Calculated properties

CHGNet 0.3.0 (machine-learned potential) run on ZrNi2P2 (space group I4/mmm, no. 139), under biaxial strain of +0.5% in the (100) plane finished: E_strain = 0.331 meV/atom, average in-plane stress (tensile positive) = 0.773 GPa
GGA-PBEsol run on MgAgCl3 (space group P-31m), +2.4% biaxial strain in the (11-20) plane, other dimensions held finished: E_strain = 3.782 meV/atom, average in-plane stress (tensile positive) = 1.020 GPa
r²SCAN run on Ga2SeTe2 (space group Cc, no. 9), under biaxial strain of -1% in the (010) plane finished: E_strain = 1.158 meV/atom, average in-plane stress (tensile positive) = -0.620 GPa
GGA-PBEsol run on HP3-silicon disulfide, uniaxially strained by +0.75% along [110] finished: E_strain = 0.095 meV/atom, uniaxial stress (tension positive) = 0.192 GPa
GGA-PBEsol run on CdZn3SeTe3 (space group Amm2, no. 38), +1% equibiaxial strain in (010), other strain components zero finished: E_strain = 2.020 meV/atom, average in-plane stress (tensile positive) = 1.134 GPa
r²SCAN run on ordered AlP0.6Sb0.4 (space group R3m, no. 160), under biaxial strain of -1.5% in the (10-10) plane finished: E_strain = 5.118 meV/atom, average in-plane stress (tensile positive) = -2.331 GPa
r²SCAN run on cubic perovskite CsHgF3 (space group Pm-3m, no. 221), under biaxial strain of -1.2% in the (111) plane finished: E_strain = 1.396 meV/atom, average in-plane stress (tensile positive) = -0.791 GPa
PET-MAD-S 1.6+D3(BJ) (machine-learned potential) run on InAlGa2TeSe3 (space group Cm, no. 8), under biaxial strain of +1.6% in the (100) plane finished: E_strain = 3.929 meV/atom, average in-plane stress (tensile positive) = 1.418 GPa
r²SCAN+SOC run on MgHg2ZnSe4 (space group R3m, no. 160), uniaxially strained by +2.4% along [0001] finished: E_strain = 3.227 meV/atom, uniaxial stress (tension positive) = 1.637 GPa
r²SCAN run on RaSrSTe (space group R3m, no. 160), uniaxially strained by +1% along [0001] finished: E_strain = 0.510 meV/atom, uniaxial stress (tension positive) = 0.451 GPa
PET-OMAD-S+D3(BJ) (machine-learned potential) run on Cs2SrF4 (space group I4/mmm), +1% biaxial strain in the (001) plane finished: E_strain = 1.115 meV/atom, average in-plane stress (tensile positive) = 0.756 GPa
GGA-PBEsol run on Cs2GeF2Cl4 (space group I4/mmm, no. 139), under biaxial strain of +2% in the (001) plane finished: E_strain = 0.881 meV/atom, average in-plane stress (tensile positive) = 0.243 GPa
r²SCAN run on ordered Ge0.75Si0.25 (space group Pmma, no. 51), under biaxial strain of -3% in the (010) plane finished: E_strain = 23.90 meV/atom, average in-plane stress (tensile positive) = -5.971 GPa
r²SCAN+D3(BJ) run on TeS2 (tellurium disulfide) (space group R-3m, no. 166), under biaxial strain of -3% in the (0001) plane finished: E_strain = 17.43 meV/atom, average in-plane stress (tensile positive) = -3.941 GPa
r²SCAN run on Cs3PS3 (space group R3m), -1.5% uniaxial strain along [1-100] finished: E_strain = 0.380 meV/atom, uniaxial stress (tension positive) = -0.239 GPa
r²SCAN run on SrMgC2O6 (space group R-3, no. 148), under biaxial strain of +2% in the (0001) plane finished: E_strain = 5.490 meV/atom, average in-plane stress (tensile positive) = 3.795 GPa